{"formula": "N-on-O substitutional defect near the amorphous HfO2/amorphous InGa3Zn2O8 heterointerface", "case": "a-HfO2 side, 1.1 Å from interface 1, site with 3 Hf nearest neighbors", "xc": "HISS", "remark": "one site in one model; a metastable level in HSE06; includes a wider rearrangement of the stack; not converged with the cell's size; the same calculation in HSE06 missed its lab check", "+4/+3 trap level above the valence band edge of amorphous InGa3Zn2O8 [eV]": 3.43, "+3/+2 trap level above the valence band edge of amorphous InGa3Zn2O8 [eV]": 3.33, "+2/+1 trap level above the valence band edge of amorphous InGa3Zn2O8 [eV]": 3.01, "+1/0 trap level above the valence band edge of amorphous InGa3Zn2O8 [eV]": 2.90}
{"formula": "indium interstitial close to the amorphous Al2O3/amorphous InGa3Zn2O8 interface", "case": "amorphous Al2O3 layer, 4.9 Å away from interface 2, bonded to 5 oxygen atom(s) when the charge is +3 and 2 when it is +1", "xc": "TASK", "remark": "one site in one model; a metastable level in HSE06; includes a wider rearrangement of the stack; the defect moves or rebonds away from this site; the same calculation in HSE06 missed its lab check", "+3/+2 trap level above the valence band edge of amorphous InGa3Zn2O8 [eV]": 2.17, "+2/+1 trap level above the valence band edge of amorphous InGa3Zn2O8 [eV]": 2.37}